Calculated properties

- H_i near the interface of nitrided SiO$_{2}$ with polar-face 4H-SiC, 0.3 Å into the amorphous SiO2 from interface 2, the C face, (000-1), of 4H-SiC against nitrided SiO2, bonded to 1 N at charge +1, bonded to 1 C at charge -1: HSE06 (remark: one site in one model; its rebonding leaves an atom further out short of a bond; this method missed its lab check) isotropic C$\bar{1}$3 hyperfine coupling of the atom with the most spin at charge state 0 101.2 MHz